a-InGaZnO (In:Ga:Zn = 3:1:1), In atom (bonded to 6 O; 3.38 Å from the defect) at an O vacancy holding two H (charge 0; as two H on metals; the missing O was bonded to 1 In and 3 Zn; nearest metals Zn at 1.9 Å, Zn at 2.1 Å, In at 2.1 Å, Zn at 2.8 Å and Zn at 3.3 Å)
functional: r²SCAN
remark: not checked against measurements; a learned potential made the glass; with the core hole its sign may differ
initial-state In 1s binding-energy shift (relative to its element's mean in the defect-free film): 0.11 eV
initial-state In 1s binding-energy shift (relative to the same atom without the defect): -0.11 eV

tetragonal ZrO2 (P42/nmc) whose cation sites are 6.25% Y and 6.25% Gd and whose O sites are 3.12% vacant for charge compensation, fully relaxed, single Zr28Y2Gd2O62 SQS
functional: r²SCAN
remark: not checked against measurements
shortest edge of the pseudocubic cell: 5.146 Å
middle edge of the pseudocubic cell: 5.150 Å
longest edge of the pseudocubic cell: 5.180 Å

freestanding (112)-oriented tetragonal ZrO2 (P42/nmc) thin film with a thickness of 8 cation layers, top and bottom surfaces each with 3 HF added per 37 Å², Miller indices of the 3.6 × 3.6 × 5.2 Å cell
functional: r²SCAN+rVV10
remark: not checked against measurements; it may have no barrier to the lower form; only metastable
mean bond length of OH bound to 3 cations (at the surface): 2.31 Å
mean Bader charge of OH bound to 3 cations (at the surface): -0.68 e
mean bond length of H2O bound to 1 cation (at the surface): 2.28 Å
mean Bader charge of H2O bound to 1 cation (at the surface): 0.05 e

Mg-doped polar orthorhombic Hf0.5Zr0.5O2 (Pca2₁) with Mg on 6.25% of cation sites and charge-compensating vacancies on 3.12% of O sites, film orientation (001), 0% biaxial strain, Hf15Zr15Mg2O62 simulation cell, one quasi-random structure
functional: r²SCAN+rVV10
mean Born effective charge of Mg: 2.27 e
mean Born effective charge of Hf: 5.17 e
mean Born effective charge of Zr: 5.28 e
mean Born effective charge of O: -2.60 e